DFT results

[PBE+D3(BJ)] monoclinic HfZrTaNbS₈ [P2/m, No. 10], (1,1) superlattice: formation energy from the elements = -1.4 eV atom⁻¹
[SevenNet-0 (machine-learned potential)] rhombohedral HfSnCO [R3m, No. 160]: formation energy from the elements = -1.2 eV atom⁻¹